Simulation summary

According to r²SCAN+rVV10, the reaction O-[C6H15Si]* + Ru(EtCp)2 → O-Ru(EtCp)* + [C6H15Si]EtCp (Ru(EtCp)2 = bis(ethylcyclopentadienyl)ruthenium) at a full inhibitor layer of (tert-butyl)(dimethylamino)dimethylsilane (bound by SiMe2(tBu)(NMe2) + H* → SiC6H15* + C2H7N; 2.1 per nm²), less one molecule per cell, on amorphous SiO2 with 4.1 OH per nm² (1.45 nm² cell) (remark: not checked against measurements; from a constrained structure, not a true saddle; one patch of a glass that a learned potential made; the slab has a lower form) has an ETS − E(separated reactants) of 4.13 eV and a ΔE‡ (from the adsorbed state) of 5.03 eV.
According to transition-state theory on optB88-vdW//r²SCAN+rVV10, the reaction [C6H5O3P]H* + HfCl4 → [C6H5O3P]HfCl3* + HCl at a full inhibitor layer of phenylphosphonic acid (bound by PhPO3H2 + OH* → PC6H5O3* + H* + H2O; 3.3 per nm²), less one molecule per cell, on non-crystalline HfO₂ with 6.7 surface OH groups per square nanometer (cell footprint 1.19 nm², gas pressure set to 10 Pa) (remark: not checked against measurements; one patch of a glass that a learned potential made; with estimated vibrations) has an Arrhenius activation energy of the reaction from the adsorbed state at 250 °C of 0.70 eV, a log10 k_fwd (k_fwd in s⁻¹, adsorbed reactant) at 250 °C of 6.4, a log10 of the reverse rate constant in s⁻¹ at 250 °C of 10.3, a kB T² d ln k_des/dT for the gaseous product at 250 °C of 0.33 eV, a log10 of the first-order rate constant for desorption of the gaseous product in s⁻¹ at 250 °C of 12.7 and a log10 of the reactive sticking coefficient at 250 °C of 0.0.
According to optB88-vdW//r²SCAN+rVV10, the reaction Ru(tmm)(CO)3 → Ru(tmm)(CO)2* + CO* (Ru(tmm)(CO)3 = tricarbonyl(trimethylenemethane)ruthenium) at a full inhibitor layer of dichlorodimethylsilane (bound by SiMe2Cl2 → SiC2H6Cl* + Cl*; 1.7 per nm²), less one molecule per cell, on bare TiN(100) (1.78 nm² cell) (remark: not checked against measurements) has a reaction energy before product desorption, relative to the separated reactants of -0.27 eV.
According to r²SCAN+rVV10, the reaction MoOF3* + H2 → MoHF3(OH)* on amorphous Al2O3 with 7.2 OH per nm², carrying the product of O-H* + MoOF4 → O-MoOF3* + HF (1.11 nm² cell) (remark: one patch of a glass that a learned potential made; the slab has a lower form) has a Bader charge of the reacting Mo atom at the transition state of 2.85 e and a Bader charge of the reacting O atom at the transition state of -0.92 e.
According to transition-state theory on r²SCAN+rVV10, dicobalt hexacarbonyl tert-butylacetylene adsorbed on a full inhibitor layer of aniline (bound by aniline → C6H6N* + ½ H2; 5.4 per nm²), less one molecule per cell, on bare Cu(111) slab (cell footprint 1.48 nm², gas pressure set to 10 Pa) (remark: not checked against measurements; with estimated vibrations) has a log10 θ_mol,eq (fractional, non-reactive) at 250 °C of -8.3.
According to transition-state theory on optB88-vdW//r²SCAN+rVV10, the reaction MoCl5 → MoCl4* + Cl* at a full inhibitor layer of pyridine (bound by pyridine → C5H4N* + ½ H2; 5.2 per nm²), less one molecule per cell, on clean c-TaN(100), distorted (cell footprint 1.54 nm², gas pressure set to 10 Pa) (remark: not checked against measurements; each molecule is taken to wait as the bound ion; from a constrained structure, not a true saddle; its electronic state is in doubt; the adsorbed precursor is ionized, so this holds only at about one per cell; the ideal slab's distortion is peculiar to this cell; the top may be a constrained point on the way into the layer; with estimated vibrations) has a lg(rf / s⁻¹) per site, reverse reaction excluded, T = 400 °C of 4.1.
According to r²SCAN+rVV10, H2O adsorbed on a full inhibitor layer of octylphosphonic acid (bound by OctPO3H2 + NH2* → PC8H18O3* + NH3; 4.3 per nm²) on amorphous Si3N4 with 4.3 NH2 and 4.3 NH per nm² (1.16 nm² cell) (remark: one patch of a glass that a learned potential made; the slab has a lower form) has a Δμ per cell on adsorption (positive for positive end outward) of 0.18 e Å, a ΔZPE for adsorption of 0.11 eV and an entropy change upon adsorption within the harmonic approximation, T = 250 °C, p = 1 bar of -156 J/(mol K).
At the transition-state theory on rev-vdW-DF2//r²SCAN+rVV10 level, tris(tert-butoxy)(hydroxy)silane adsorbed on a full inhibitor layer of (dimethylamino)trimethylsilane (bound by SiMe3(NMe2) → SiC5H14N* + ½ H2; 2.0 per nm²) on bare W(110) slab (cell footprint 1.48 nm², gas pressure set to 10 Pa) (remark: not checked against measurements; with estimated vibrations) shows a log10 θ_mol,eq (fractional, non-reactive) at 250 °C of -9.1.
According to r²SCAN+rVV10, dicobalt hexacarbonyl tert-butylacetylene adsorbed on a full inhibitor layer of butanethiol (bound by BuSH → C4H9S* + ½ H2; 5.7 per nm²), less one molecule per cell, on bare Ru(0001) slab (1.57 nm² supercell) (remark: not checked against measurements) has an energy change on adsorption of the intact molecule (negative if bound) of -0.78 eV.
According to transition-state theory on rev-vdW-DF2//r²SCAN+rVV10, MoO2Cl2 adsorbed on a full inhibitor layer of hexanethiol (bound by HexSH → C6H13S* + ½ H2; 5.9 per nm²), less one molecule per cell, on bare Mo(110) slab (cell footprint 1.54 nm², gas pressure set to 10 Pa) (remark: not checked against measurements; it binds more strongly between the inhibitors; the adsorbed precursor is ionized, so this holds only at about one per cell; the reference layer relaxed to a lower form; with estimated vibrations) has a log10 θ_mol,eq (fractional, non-reactive) at 400 °C of -8.0.
According to transition-state theory on r²SCAN+rVV10, the reaction [C2H5O]* + Hf(NMe2)4 → NMe2* + [C2H5O]Hf(NMe2)3 (Hf(NMe2)4 = tetrakis(dimethylamido)hafnium) at a full inhibitor layer of ethanol (bound by EtOH + OH* → C2H5O* + H2O; 5.7 per nm²) on wurtzite CoO(0001) with 5.7 bridging OH per nm² (a model of cobalt's native oxide) (1.40 nm² cell, gas at 10 Pa) (remark: not checked against measurements; an unconfirmed saddle; other bonds change too; with estimated vibrations) has a log10 of the reverse rate constant in s⁻¹ at 250 °C of -1.8.
At the transition-state theory on r²SCAN+rVV10 level, H2O adsorbed on a full inhibitor layer of 3-hexyne (bound by hexyne + H* → C6H11*; 2.7 per nm²) on native oxide of tungsten, modeled as amorphous WO₃ with 4.1 OH per nm² (1.46 nm² supercell) (remark: this method missed its lab check on layers' densities and losses; one patch of a glass that a learned potential made) shows an Arrhenius activation energy of molecular desorption at 250 °C of 0.35 eV, a log10 A (s⁻¹), molecular desorption, 250 °C of 15.5, a log10(k_des/s⁻¹) for molecular desorption at 150 °C of 11.3, a log10(k_des/s⁻¹) for molecular desorption at 250 °C of 12.1, a log10(k_des/s⁻¹) for molecular desorption at 350 °C of 12.6 and a log10(k_des/s⁻¹) for molecular desorption at 450 °C of 13.0.
At the transition-state theory on rev-vdW-DF2//r²SCAN+rVV10 level, MoCl5 adsorbed on a full inhibitor layer of (dimethylamino)trimethylsilane (bound by SiMe3(NMe2) + H* → SiC3H9* + C2H7N; 3.4 per nm²), less one molecule per cell, on Si(100)-(2×1) surface with one OH and one H per dimer and all OH groups aligned on one side of the row (1.18 nm² supercell) (remark: not checked against measurements; an electron may have moved between the precursor and the surface; with estimated vibrations) shows an Arrhenius activation energy of molecular desorption at 400 °C of 0.90 eV, a log10(k_des/s⁻¹) for molecular desorption at 250 °C of 7.7, a log10(k_des/s⁻¹) for molecular desorption at 400 °C of 9.6 and a log10(k_des/s⁻¹) for molecular desorption at 550 °C of 10.9.
According to transition-state theory on rev-vdW-DF2//r²SCAN+rVV10, the reaction Si-H* + RuO4 → Si-(RuO4·H)* on 4H-SiC(0001), with one H on each top Si atom (0.98 nm² cell, gas at 10 Pa) (remark: this method missed its lab check on sticking probabilities; on the hexagonally stacked one of this polytype's two terraces; with estimated vibrations) has an Arrhenius activation energy of the reaction from the adsorbed state at 250 °C of 0.40 eV, a log10 k_fwd (k_fwd in s⁻¹, adsorbed reactant) at 250 °C of 8.2, a log10 of the reverse rate constant in s⁻¹ at 250 °C of -11.7 and a log10 of the reactive sticking coefficient at 250 °C of -5.4.
According to r²SCAN+rVV10, H2 adsorbed on amorphous TiO₂ with 4.1 OH per square nanometre, following O-H* + MoO₂Br₂ → O-MoO₂Br* + HBr (1.46 nm² supercell) (remark: one patch of a glass that a learned potential made; the precursor's own reaction is doubtful) has a d(H_ads–Ti_surf), shortest of 3.16 Å and a net molecular charge in the adsorbed state (Bader partitioning) of 0.00 e.
At the transition-state theory on optB88-vdW//r²SCAN+rVV10 level, the reaction Ru(cymene)(chd·H)* + H2 → Ru(chd·H)(H2)* + cymene (with the co-reactant's H-H bond parted) on Ru(cymene)(chd)-dosed a-Ta₂O₅, 4.7 OH/nm², i.e. O-H* + Ru(cymene)(chd) → O-Ru(cymene)(chd·H)* (cell footprint 1.27 nm², gas pressure set to 10 Pa) (remark: not checked against measurements; a lower path may exist; an approximate top, which may be no true saddle; an unconfirmed saddle; one patch of a glass that a learned potential made; the slab has a lower form; with estimated vibrations) shows a log₁₀ of the net reaction rate per surface site (s⁻¹) at 150 °C, side reactions ignored of -8.6, a log₁₀ of the net reaction rate per surface site (s⁻¹) at 250 °C, side reactions ignored of -6.3, a log₁₀ of the net reaction rate per surface site (s⁻¹) at 350 °C, side reactions ignored of -4.7 and a log₁₀ of the net reaction rate per surface site (s⁻¹) at 450 °C, side reactions ignored of -3.6.